First-principles data

Task: estimate the DFT (r2SCAN) result for a dilute Sn solute in Zr5Si4 (space group P41212).
Answer: solution energy of Sn -0.12 eV, enthalpy of dissolution per Sn atom at saturation 0.58 eV and ΔV per Sn atom 9.6 Å3

Q: What does DFT (r2SCAN) give for tin dissolved at low concentration in GaTi₆C (space group R3̄)?
A: The solution energy of Sn is -1.68 eV, the enthalpy of dissolution per Sn atom at saturation is -0.31 eV and the ΔV per Sn atom is 5.8 Å3.

Task: estimate the DFT (r2SCAN) result for tin dissolved at low concentration in alpha-titanium aluminum carbide 312.
Answer: solution energy of Sn -1.25 eV, enthalpy of dissolution per Sn atom at saturation -0.41 eV and ΔV per Sn atom 3.1 Å3